orthorhombic InGa3SbAs3 in No. 38 by PET-OMat-S (machine-learned potential) → V/N 27 Å^3/atom
(110)-oriented zinc-blende HfC surface in No. 216, 3.5 Å thick by DFT-PBEsol → mean distance to the closest neighbouring atom 2.052 angstrom, geometric slab thickness excluding atomic radii 1.590 angstrom, closest atom–atom distance 2.052 angstrom
CuPt-type InAlP2, Pb replacing In (Pb_In), 1 in every 7 substituted by PBE+D3 (remark: doubtful: it includes the strain energy of another functional's geometry) → substitution energy E_sub 1.6 eV
trigonal Na2Li2Se3S in No. 156 by DFT-PBE → V/N 22 Å^3/atom
monoclinic MoReS4 in No. 6 by r2SCAN+D3(BJ)-ATM → electronic density of states near the Fermi level (within about 0.2 eV) 0.497 states/eV per atom
cubic Li2CdPb in No. 225, In replacing Cd (In_Cd), 1 in every 8 substituted by DFT-PBE (remark: doubtful: it includes the strain energy of another functional's geometry) → substitution energy E_sub -0.1 eV
orthorhombic Pd4Au3Ag2In3 in No. 44, Hg replacing In (Hg_In) (next to 3 Ag, 4 Au and 5 Pd), 11.1% Hg substitution by DFT-PBE → electronic density of states near the Fermi level (within about 0.4 eV) 0.343 states/eV per atom
(110)-oriented rock-salt InN surface, 9.8 Å thick by optB86b-vdW (remark: doubtful: it includes the strain energy of another functional's geometry) → surface energy 1.7 J m⁻²
tetragonal NbSb2O3 in No. 123 by DFT-PBEsol → V/N 15 Å^3/atom
rhombohedral CdZn5O6 in No. 146 by DFT-PBEsol → unit cell dimension a 5.717 angstrom, cell length c 15.89 angstrom, crystal density 5.927 g/cm^3, mean distance to the closest neighbouring atom 1.988 angstrom, mean nearest-neighbour (NN) distance of zinc for a coordination number of 4 1.981 angstrom
tetragonal MoGeSi in No. 107 by DFT-PBEsol → formation energy per atom -0.4 eV per atom
NaLiLa2Ti4O12 in I4/mmm by vdW-DF2 (remark: doubtful: it includes the strain energy of another functional's geometry) → enthalpy of mixing ΔH_mix from the P4/mmm end members NaLaTi2O6 and LiLaTi2O6 0.058 meV/atom
trigonal La2Y2Lu2O9 in No. 156, neutral O vacancy (V_O) (next to 1 Lu and 3 Y), vs. pure elements, 45 atoms/cell by DFT-PBEsol (remark: doubtful: it includes the strain energy of another functional's geometry) → ΔEf 6.8 eV
trigonal PtCuAl3 in No. 156, neutral antisite Al on the Pt sublattice (Al_Pt), vs. pure elements, 30 atoms/cell by DFT-PBE → ΔEf 3.7 eV
Si4C3Ge in I-42m, B substituting for Si, 1 in 16 by DFT-PBE → substitution energy E_sub 1.5 eV
rhombohedral CoAuSi4 in No. 166 by WC → electronic density of states near the Fermi level (within about 0.2 eV) 0.362 states/eV per atom